HSE06-D3(BJ)//r2SCAN+rVV10 run on OH-terminated amorphous SiO2 (4.1 OH nm⁻²), etch step (*O)SiF3 + SF4(g) → *OSF3 + SiF4(g) (SF4 breaking the last Si-O back bond; once the site has reacted with 2 HF), at the Si atom initially coordinated to three F at 1.56, 1.57 and 1.57 Å and one O at 1.60 Å, breaking the 1.60 Å bond, 1.45 nm² supercell (remark: one patch of a glass that a learned potential made; one site of one small amorphous model; the surface is metastable, as it has a lower form) finished: calculated thin-slab energy gap before the reaction step, taking surface states into account = 7.52 eV, slab valence band maximum (VBM) including surface states, relative to vacuum, before reaction = -9.15 eV, E_LUMO − E_vac of the slab before reaction = -1.62 eV, calculated HOMO–LUMO gap of the thin slab after the step (including surface states, any gaseous product removed) = 6.58 eV, highest occupied orbital energy ε_HOMO of the slab relative to E_vac (post-step, any volatile product removed) = -8.55 eV, slab LUMO energy vs. vacuum after reaction, with any gas-phase product removed = -1.97 eV
HSE06-D3(BJ)//r2SCAN+rVV10 run on F-terminated Si(100)-(2×1) (one F per dimer atom), etch step (*Si)CF3 + HF(g) → *SiF + CHF3(g) (HF breaking the last C-Si back bond; once the site has reacted with 2 F2; C in place of the reacting Si atom), 1.18 nm² supercell (remark: its k-points omit Γ, so the gap may be too wide; may include the relief of strain in an etched pit) finished: calculated HOMO–LUMO gap of the thin slab after the step (including surface states, any gaseous product removed) = 2.03 eV, highest occupied orbital energy ε_HOMO of the slab relative to E_vac (post-step, any volatile product removed) = -7.21 eV, slab LUMO energy vs. vacuum after reaction, with any gas-phase product removed = -5.18 eV
r2SCAN+rVV10 run on β-Si3N4(0001) with 6.0 NH2 and 6.0 NH per nm², etch step (*N)2SiF2 + COF2(g) → (*N)SiF3 + *N(COF) (COF2 breaking the Si-N back bond; once the site has reacted with 1 HF; the site also has a dative bond to *NH2), 1.50 nm² cell finished: calculated thin-slab energy gap before the reaction step, taking surface states into account = 3.86 eV, calculated thin-slab energy gap at the reaction saddle point, taking surface states into account = 4.36 eV, calculated electronic band gap of the product-adsorbed thin slab, with surface states included = 4.27 eV